Calculated properties

| Formula | Symmetry | System | Theory | Remark | Highest phonon wavenumber at q = 0 (without LO–TO splitting) [cm⁻¹] |
|---|---|---|---|---|---|
| Mn16PbGe | No. 12 | - | PBEsol | without LO-TO splitting | 340 |
| Fe3CoNi8 | No. 65 | - | PET-OMat-S (machine-learned potential) | without LO-TO splitting | 279 |
| Na2MnS2 | Ibam | - | PBEsol | not the ground state; without LO-TO splitting | 333 |
| Cu2Au3Ge | No. 65 | - | r²SCAN | without LO-TO splitting | 159 |
| MnNi5Ag6 | No. 71 | - | PBEsol | without LO-TO splitting | 240 |
| SrMg2Bi2O8 | No. 148 | - | MACE-MPA-0 (machine-learned potential) | without LO-TO splitting | 626 |
| Ta12SnRh3 | No. 202 | - | PET-OMat-S (machine-learned potential) | without LO-TO splitting | 244 |
| germanium carbide (GeC) | No. 194 | -3.6% strain along the [0001] axis, no transverse cell relaxation | vdW-DF2 | without LO-TO splitting | 780 |
| Li2YScS4 | No. 10 | - | SevenNet-0 (machine-learned potential) | without LO-TO splitting | 313 |
| RbIrF6 | R-3m | - | SevenNet-0 (machine-learned potential) | without LO-TO splitting | 598 |
| CsCl-type plutonium monosulphide | - | - | HSE06 | doubtful; without LO-TO splitting | 157 |
| ordered Nb0.25Ta0.75B | No. 25 | - | MACE-MPA-0 (machine-learned potential) | without LO-TO splitting | 571 |